formula	symmetry	system	theory	remark	result
tetragonal CaPdPtGe2	#119	-	WC	-	DOS within ~0.4 eV of EF 0.503 states/eV per atom
monoclinic Ta2PdSe6	#12	P on the Se site (site 2 of 3), 1 in 18	HISS	-	DOS within ~0.4 eV of EF 0.144 states/eV per atom
B2 CoAl	Pm-3m	Zn substituting for Al, 1 in 16	r²SCAN	-	DOS within ~0.4 eV of EF 0.380 states/eV per atom
monoclinic Cs3Bi2	#15	Sn on the Bi site, 25% Sn	HSE	-	DOS within ~0.4 eV of EF 0.735 states/eV per atom
cubic TiCo4Pt	#216	-	GGA-PBEsol	-	DOS within ~0.4 eV of EF 1.300 states/eV per atom; spin polarization near EF -59.58 %; maximum spin magnetic moment on a single atom 1.478 μ_B
monoclinic AgSn2Sb3	#9	In on the Sn site (site 2 of 2), 1 in 12	TM	-	DOS within ~0.4 eV of EF 0.211 states/eV per atom
tetragonal Mg3WPt12	#123	neutral Pt vacancy (site 5 of 5), 32-atom cell	MS-PBEl	-	DOS within ~0.4 eV of EF 0.652 states/eV per atom
orthorhombic ordered Mg0.5Cd0.5S0.75Te0.25	#65	neutral S vacancy (next to 4 Cd and 2 Mg), 32-atom cell	GGA-PBEsol	doubtful: the average over energy may be far from the value at the Fermi level itself, and can even change the other way	DOS within ~0.4 eV of EF 0.061 states/eV per atom
TaIrAl	P-62m	Pt substituting for Ir (next to 6 Al, 2 Ir and 3 Ta), 1 in 9	WC	-	DOS within ~0.4 eV of EF 0.452 states/eV per atom
L12 TiCo3	Pm-3m	-	r²SCAN	doubtful	DOS within ~0.4 eV of EF 0.747 states/eV per atom; spin polarization near EF -89.70 %; maximum spin magnetic moment on a single atom 1.281 μ_B
rhombohedral Y8As4P3S	#166	-	r2SCAN+SOC	-	DOS within ~0.4 eV of EF 0.162 states/eV per atom
rhombohedral Sc2GeSe	#166	neutral Ge vacancy, 28-atom cell	HSEsol	-	DOS within ~0.4 eV of EF 0.211 states/eV per atom
orthorhombic Ta2TiC3	#47	-	r²SCAN	-	DOS within ~0.4 eV of EF 0.299 states/eV per atom
monoclinic Au8Ga3Sn2	#12	-	HSEsol	-	DOS within ~0.4 eV of EF 0.255 states/eV per atom
monoclinic tantalum ditelluride	#12	Se on the Te site (site 3 of 3), 1 in 18	r2SCAN+D3(BJ)	-	DOS within ~0.4 eV of EF 0.371 states/eV per atom
monoclinic Sn3Ge7Si2	#8	neutral Ge vacancy (site 2 of 7), 36-atom cell	MS0	-	DOS within ~0.4 eV of EF 0.170 states/eV per atom
orthorhombic V2MnSi6	#21	-	OFR2	-	DOS within ~0.4 eV of EF 0.356 states/eV per atom; spin polarization near EF -29.26 %; maximum spin magnetic moment on a single atom 0.690 μ_B
cubic Mg4Bi3	#220	neutral C at an interstitial site, 28-atom cell	r²SCAN	-	DOS within ~0.4 eV of EF 0.231 states/eV per atom
cubic Ba3MgO	#221	-	HSE	-	DOS within ~0.4 eV of EF 0.750 states/eV per atom
cubic HfZrMoIr	#216	neutral Mo on the Hf site, 32-atom cell	HSE	-	DOS within ~0.4 eV of EF 0.510 states/eV per atom
monoclinic ordered Y2Si1.5Ge1.5	#8	-	MS2	-	DOS within ~0.4 eV of EF 0.332 states/eV per atom
FeAl2	P4/mmm	Cu substituting for Fe, 1 in 8	GGA-PBEsol	-	DOS within ~0.4 eV of EF 0.543 states/eV per atom; spin polarization near EF -16.85 %; net spin magnetisation per cell 3.162 μ_B; maximum spin magnetic moment on a single atom 1.099 μ_B
tetragonal MgSc4Zr	#123	-	r²SCAN	-	DOS within ~0.4 eV of EF 1.364 states/eV per atom
tetragonal Ta2NbIr	#131	Pt on the Ir site, 1 in 8	r²SCAN	-	DOS within ~0.4 eV of EF 0.619 states/eV per atom
ZrTiSe3Te	Pm	neutral Te-on-Se antisite (site 4 of 6), 24-atom cell	r2SCAN+SOC	-	DOS within ~0.4 eV of EF 0.306 states/eV per atom
B2 nickel monoaluminide	#221	W on the Al site, 1 in 16	PBEsol+SOC	-	DOS within ~0.4 eV of EF 0.520 states/eV per atom
tetragonal NiBi2O6	#136	-	r2SCAN+rVV10	-	DOS within ~0.4 eV of EF 0.292 states/eV per atom; spin polarization near EF -5.86 %; maximum spin magnetic moment on a single atom 1.609 μ_B
tetragonal MnGaGe	#129	Re on the Mn site, 1 in 8	SCAN+rVV10	-	DOS within ~0.4 eV of EF 0.354 states/eV per atom; spin polarization near EF 10.24 %; net spin magnetisation per cell 18.55 μ_B; maximum spin magnetic moment on a single atom 3.122 μ_B
hexagonal VMoIr6	#187	-	r²SCAN	-	DOS within ~0.4 eV of EF 0.515 states/eV per atom
hexagonal Ba2Cu6P3	#189	La on the Ba site, 1 in 6	r2SCAN+SOC	-	DOS within ~0.4 eV of EF 0.232 states/eV per atom
orthorhombic Pt13Ni3	#38	Co on the Ni site (next to 2 Ni and 10 Pt), 1 in 6	HSE	-	DOS within ~0.4 eV of EF 0.567 states/eV per atom; spin polarization near EF -18.36 %; net spin magnetisation per cell 17.97 μ_B; maximum spin magnetic moment on a single atom 2.503 μ_B
tetragonal ordered BaMg2In0.5Ga1.5	#115	Zn on the Mg site (site 2 of 3), 1 in 16	r²SCAN	-	DOS within ~0.4 eV of EF 0.566 states/eV per atom